Calculated properties

r²SCAN predicts that the (11-20) face of HgZn3S3Se [R3m, no. 160] (5.9 Å film) has a surface energy of 0.42 J/m². GGA-PBEsol predicts that the (010) face of Rb2HOBr [P21/m, no. 11] (4.4 Å film) has a surface energy of 0.20 J/m².